| Compound | Case | Theory | Remark | Fermi level above the 4H-SiC VBM at which charge states +2 and +1 have equal formation energy [eV] |
|---|---|---|---|---|
| an O vacancy near the interface of nitrided SiO2 on the polar faces of 4H-SiC | 5.4 Å into the amorphous SiO2 from interface 2, the C face, (000-1), of 4H-SiC against nitrided SiO2, at a site bonded to 2 Si | TASK | one site in one model; a metastable level in HSE06; a lower state of another sort isn't counted; not converged with the cell's size; the same calculation in HSE06 missed its lab check | 0.52 |